## vanadium chromium silicide (VCrSi4) (space group C2/m, No. 12)
r²SCAN results
V_zz(V): -3.35 ×10²¹ V/m²
electric field gradient asymmetry η at the vanadium nucleus: 0.48
modulus of the vanadium nuclear quadrupole coupling e²Qq/h: 4.22 MHz
max. NQR freq. (V): 0.882 MHz
V_zz(Cr): -3.15 ×10²¹ V/m²
electric field gradient asymmetry η at the chromium nucleus: 0.30

## Y3Pd12In intermetallic (space group P4/mmm, No. 123)
r²SCAN results
V_zz(In): -1.52 ×10²¹ V/m²
electric field gradient asymmetry η at the indium nucleus: 0.00
modulus of the indium nuclear quadrupole coupling e²Qq/h: 28.3 MHz
max. NQR freq. (In): 4.72 MHz

## Nb6Mn5Ru intermetallic (space group Immm, No. 71)
r²SCAN results
V_zz(Ru): 0.95 ×10²¹ V/m²
electric field gradient asymmetry η at the ruthenium nucleus: 0.86
modulus of the ruthenium nuclear quadrupole coupling e²Qq/h: 10.5 MHz
max. NQR freq. (Ru): 2.85 MHz

## Rb3LiPb4 intermetallic (space group Cmcm, No. 63)
r²SCAN results
V_zz(Li): -0.142 ×10²¹ V/m²
electric field gradient asymmetry η at the lithium nucleus: 0.03
modulus of the lithium nuclear quadrupole coupling e²Qq/h: 0.137 MHz
max. NQR freq. (Li): 0.069 MHz

## thallium americium sulfide (TlAmS2) (space group R-3m, No. 166)
r²SCAN+rVV10 results
V_zz(Tl): -5.80 ×10²¹ V/m²
electric field gradient asymmetry η at the thallium nucleus: 0.00
V_zz(S): 2.43 ×10²¹ V/m²
electric field gradient asymmetry η at the sulfur nucleus: 0.00
modulus of the sulfur nuclear quadrupole coupling e²Qq/h: 4.08 MHz
max. NQR freq. (S): 2.04 MHz

## strontium gold phosphide (SrAu2P) (space group I-4m2, No. 119)
r²SCAN results
V_zz(Sr): -0.29 ×10²¹ V/m²
electric field gradient asymmetry η at the strontium nucleus: 0.00
modulus of the strontium nuclear quadrupole coupling e²Qq/h: 2.17 MHz
max. NQR freq. (Sr): 0.361 MHz
V_zz(P): 1.47 ×10²¹ V/m²
electric field gradient asymmetry η at the phosphorus nucleus: 0.00

## SrYPd2P2 (space group P-3m1)
r²SCAN results
V_zz(Sr): -3.28 ×10²¹ V/m²
electric field gradient asymmetry η at the strontium nucleus: 0.00
modulus of the strontium nuclear quadrupole coupling e²Qq/h: 24.2 MHz
max. NQR freq. (Sr): 4.03 MHz
V_zz(Y): -0.42 ×10²¹ V/m²
electric field gradient asymmetry η at the yttrium nucleus: 0.00

## NpPd2Au3 intermetallic (space group Imm2, No. 44)
r²SCAN results
V_zz(Pd): -11.1 ×10²¹ V/m²
electric field gradient asymmetry η at the palladium nucleus: 0.04
modulus of the palladium nuclear quadrupole coupling e²Qq/h: 177 MHz
max. NQR freq. (Pd): 52.9 MHz